Fe2MnSi (201) surface (P4_2/mmc) by r²SCAN → work function 4.34 eV
RbMo2O4 (C2/c) by r²SCAN → energy of formation -2.05 eV per atom
HgMnTeO6 (P-31c) by r²SCAN+U → bulk modulus 129 GPa
Zr5Ge3O16 (100) surface (I-4) by r²SCAN → surface energy 1.70 J/m²
Sb2AsSe (Cm) by r²SCAN+D4 → energy of formation 0.00 eV per atom
Ni3Pd2 (R-3m) by r²SCAN → energy of formation 0.07 eV per atom
RbWO3 (P6_3/mmc) by r²SCAN+rVV10 → bulk modulus 115 GPa
Nb2Sb3S4 (P-1) by r²SCAN+D4 → density 5.26 g/cm³, energy above competing phases 44 meV/atom, states at Fermi level 0.26 per eV per atom
MnBeZn4In12Sn6Sb24 (P1) by r²SCAN+rVV10 → shear modulus 24 GPa, Young's modulus 62 GPa
LiPb3SiSe4Cl3 (P6_3) by HSE → net moment 0.00 μB per atom
InGaN2 (320) surface (Pna2_1) by r²SCAN → surface energy 1.68 J/m²
Sr9Fe5WO21 (Cm) by r²SCAN+U (remark: the magnetic order is undecided) → net moment 0.00 μB per atom
BiInSn6Te8 (P4/mmm) by r²SCAN → energy of formation -0.26 eV per atom
CdTe (P4_2/mnm) by r²SCAN+rVV10 → net moment 0.00 μB per atom
CuBe2 (Fd-3m), (211) surface by r²SCAN → work function 4.82 eV
ScPt4Zn11 (P4/mmm) by GGA-PBEsol → volume 14.2 Å³ per atom